Calculated properties

With r2SCAN meta-GGA, we obtain for a (110)-oriented RhAl4Ge surface in I41/amd (6.3 Å film) an average nearest-neighbor distance of 2.477 Å, a slab thickness between the outermost nuclei of 4.521 Å and a closest atom–atom distance of 2.446 Å.
Calculations on a (010)-oriented Ga2Al3P4As surface in Imm2 (5.8 Å film) with HSE06 hybrid DFT yield an average nearest-neighbor distance of 2.351 Å, a slab thickness between the outermost nuclei of 4.446 Å and a closest atom–atom distance of 2.317 Å.
With HSE06 hybrid DFT, we obtain for the (100) surface of Ga5P3Sb2 in Imm2 (8.1 Å film) an average nearest-neighbor distance of 2.403 Å, a slab thickness between the outermost nuclei of 7.054 Å and a closest atom–atom distance of 2.334 Å.
With DFT (PBEsol), we obtain for a (100)-oriented Sc4FeRh3 surface in I4/mmm (6.7 Å film) an average nearest-neighbor distance of 2.668 Å, a slab thickness between the outermost nuclei of 4.582 Å and a closest atom–atom distance of 2.588 Å.